DFT results

Compound, Space group, Method, Result
GdBi2AuO6, P2/m, r²SCAN, "RMS atomic displacement (Au, a axis, 298 K) 0.080 Å; r.m.s. amplitude of vibration of gold parallel to the b axis at 298 K 0.067 Å; rms displacement of Au along c at 298 K 0.069 Å; RMS atomic displacement (O, a axis, 298 K) 0.099 Å; r.m.s. amplitude of vibration of oxygen parallel to the b axis at 298 K 0.083 Å; rms displacement of O along c at 298 K 0.089 Å"
Cu2CdSiTe2S2, C2, r²SCAN, "RMS atomic displacement (Si, a axis, 298 K) 0.092 Å; r.m.s. amplitude of vibration of silicon parallel to the b axis at 298 K 0.095 Å; rms displacement of Si along c at 298 K 0.094 Å; RMS atomic displacement (Te, a axis, 298 K) 0.106 Å; r.m.s. amplitude of vibration of tellurium parallel to the b axis at 298 K 0.103 Å; rms displacement of Te along c at 298 K 0.100 Å"
Cs2LiInCl6, R-3m, r²SCAN+rVV10, rms displacement of Cs along c at 298 K 0.159 Å; square root of the mean-square displacement (MSD) of Cs along an axis normal to c at 298 K 0.146 Å; rms displacement of Li along c at 298 K 0.155 Å; square root of the mean-square displacement (MSD) of Li along an axis normal to c at 298 K 0.188 Å; rms displacement of In along c at 298 K 0.107 Å; square root of the mean-square displacement (MSD) of In along an axis normal to c at 298 K 0.115 Å
MnTiO4, P21/c, r²SCAN+U, "RMS atomic displacement (O, a axis, 298 K) 0.067 Å; r.m.s. amplitude of vibration of oxygen parallel to the b axis at 298 K 0.070 Å; rms displacement of O along c at 298 K 0.068 Å"